DFT results

formula; system; method; remark; result
B-doped wurtzite Al₀.₇₅Sc₀.₂₅N with B on 8.33% of cation sites; fully relaxed, single Al₃₂Sc₁₂B₄N₄₈ SQS; r²SCAN+rVV10; -; "mean Born effective charge of Al, ⊥ c 2.62 e; Z*33(Al), mean, with axis 3 along c 2.76 e; mean Born effective charge of B, ⊥ c 2.18 e; Z*33(B), mean, with axis 3 along c 2.66 e; mean Born effective charge of Sc, ⊥ c 3.05 e; Z*33(Sc), mean, with axis 3 along c 3.25 e"
calcium- and titanium-codoped wurtzite AlN, with 16.7% and 16.7% of cation sites occupied, respectively; (0001) film, -3% biaxial strain, one Al₃₂Ca₈Ti₈N₄₈ SQS; r²SCAN+rVV10; -; "mean Born effective charge of Al, ⊥ c 2.65 e; Z*33(Al), mean, with axis 3 along c 2.76 e; mean Born effective charge of Ca, ⊥ c 2.26 e; Z*33(Ca), mean, with axis 3 along c 2.28 e; mean Born effective charge of Ti, ⊥ c 3.42 e; Z*33(Ti), mean, with axis 3 along c 3.54 e"
wurtzite AlN with Y on 8.33% of the cation sites; (0001) film at +2% biaxial strain, one quasi-random Al44Y4N48 cell; r²SCAN+rVV10; -; "mean Born effective charge of Al, ⊥ c 2.56 e; Z*33(Al), mean, with axis 3 along c 2.73 e; mean Born effective charge of Y, ⊥ c 3.16 e; Z*33(Y), mean, with axis 3 along c 3.42 e; mean Born effective charge of N, ⊥ c -2.61 e; Z*33(N), mean, with axis 3 along c -2.79 e"
wurtzite AlN with Lu on 41.7% of the cation sites; stress-free, one quasi-random Al28Lu20N48 cell; r²SCAN+rVV10; -; "mean Born effective charge of Al, ⊥ c 2.66 e; Z*33(Al), mean, with axis 3 along c 2.78 e; mean Born effective charge of Lu, ⊥ c 2.84 e; Z*33(Lu), mean, with axis 3 along c 3.11 e; mean Born effective charge of N, ⊥ c -2.73 e; Z*33(N), mean, with axis 3 along c -2.92 e"
tetragonal (P42/nmc) ZrO2 with Al on 6.25% of the cation sites and compensating vacancies on 1.56% of the O sites; clamped to the polar phase's (001) plane at -3% biaxial strain, in its own lowest orientation, one quasi-random Zr30Al2O63 cell; r²SCAN+rVV10; -; "⟨Z*⟩ of Al 3.25 e; ⟨Z*⟩ of Zr 5.36 e; ⟨Z*⟩ of O -2.66 e"
Al-doped monoclinic HfO₂ (P21/c) with Al on 6.25% of cation sites and charge-compensating vacancies on 1.56% of O sites; epitaxially strained to the (001) plane of the polar phase at -1% biaxial strain, in its own lowest-energy orientation, single Hf₃₀Al₂O₆₃ SQS; r²SCAN+rVV10; -; "⟨Z*⟩ of Al 3.33 e; ⟨Z*⟩ of Hf 5.08 e; ⟨Z*⟩ of O -2.53 e"
Al+Ta co-substituted ZrO₂ with the tetragonal P42/nmc structure (cation-site fractions: 6.25% Al, 6.25% Ta); fully relaxed, single Zr₂₈Al₂Ta₂O₆₄ SQS; r²SCAN+rVV10; "the tetragonal cell is distorted, and is tetragonal only on average; the cell is held, and may deform if free"; "⟨Z*⟩ of Al 3.27 e; ⟨Z*⟩ of Zr 5.39 e; ⟨Z*⟩ of Ta 6.31 e; ⟨Z*⟩ of O -2.66 e"
wurtzite Al0.67Sc0.33N with B on 16.7% of the cation sites; (0001) film at -3% biaxial strain, one quasi-random Al24Sc16B8N48 cell; r²SCAN+rVV10; -; "mean Born effective charge of Al, ⊥ c 2.63 e; Z*33(Al), mean, with axis 3 along c 2.75 e; mean Born effective charge of Sc, ⊥ c 3.22 e; Z*33(Sc), mean, with axis 3 along c 3.29 e; mean Born effective charge of B, ⊥ c 2.54 e; Z*33(B), mean, with axis 3 along c 2.15 e"